First-principles data

RuMn<sub>3</sub>Sc<sub>2</sub> (space group C2/m); r²SCAN; formation energy from the elements: -0.28 eV/atom
Ruddlesden-Popper Cr<sub>2</sub>Sr<sub>3</sub>O<sub>7</sub> (space group I4/mmm); r²SCAN+U; formation energy from the elements: -2.73 eV/atom
RhNi<sub>2</sub>Hf<sub>3</sub> (space group Cmmm); r²SCAN; formation energy from the elements: -0.56 eV/atom
CeGdS2 (space group R-3m); r²SCAN; formation energy from the elements: -2.31 eV/atom